{"compound": "cubic tin dioxide", "space_group": "Pa-3", "system": "phosphorus-on-oxygen substitution (P_{O}), site fraction 1/16", "method": "DFT-HSE06", "remark": "doubtful: it includes the strain energy of another functional's geometry", "energy of substitution [eV]": 6.08}
{"compound": "CuInTe2", "space_group": "Pmn21", "system": "(100) surface, 11.0 Å film", "method": "PET-OMat-S+D3(BJ) (machine-learned potential)", "surface energy [J/m²]": 0.48}
{"compound": "ScSe", "space_group": "P63/mmc", "method": "DFT-r2SCAN", "calculated band gap Eg [eV]": 0.00}
{"compound": "AgInSe2 (silver indium selenide)", "space_group": "R-3m", "system": "mercury-on-indium substitution (Hg_{In}), site fraction 1/7", "method": "DFT-HSE06", "calculated HOMO-LUMO gap [eV]": 0.000}